{"formula": "P21/m Ir4Si5(001) on P2/c YTaO4(010)", "xc": "r2SCAN+rVV10", "remark": "this method failed a lab check: work of separation", "work of separation [J/m2]": 1.26}
{"formula": "Ca2Pb3O8", "sg": "R-3m", "xc": "r2SCAN", "shear modulus [GPa]": 41, "Young's modulus [GPa]": 109}